Calculated properties

Be2VMg [P4/mmm] / r2SCAN / net magnetic moment 0.00 μB/atom
HfNbNi2 [R3m] / r2SCAN (remark: the magnetic order is undecided) / net magnetic moment 0.01 μB/atom
AlLaO3 [R-3] / r2SCAN / net magnetic moment 0.00 μB/atom
Li4Mn2(CO3)3(O2)3 [R3c] / r²SCAN+U / net magnetic moment 0.00 μB/atom